Simulation summary

* Ga2 S2 Se2 Zn1 [Pm]: r2SCAN+D3(BJ) (remark: doubtful: it includes the strain energy of another functional's geometry) heat of formation -0.7 eV atom⁻¹
* Sc1 Se2 Y1 [P-3m1]: r2SCAN+SOC heat of formation -1.9 eV atom⁻¹